Simulation summary

Q: What does HSE06 give for the carbon–hydrogen complex (C_O–H_i) in monoclinic zirconium oxide (charge 0, spin 1/2, on the O site with 3 Zr at a mean 2.09 Å, about C1 symmetry, nucleus: Zr with 6 O at 2.04 to 2.29 Å and 1 C at 2.33 Å, 2.33 Å from the atom with the most spin) (remark: this charge is never the stable one)?
A: The ⁹¹Zr nuclear quadrupole coupling constant (NQCC) is -23.6 MHz, the asymmetry parameter η is 0.43, the spin density integrated over the atom's Voronoi cell is 0.046 electrons, the local s-channel spin population (PAW-sphere projection) is 0.008 electrons, the net p-electron spin within the atom's projector augmented-wave sphere is 0.003 electrons and the d-projected spin magnetization within the atom's PAW sphere is 0.027 electrons.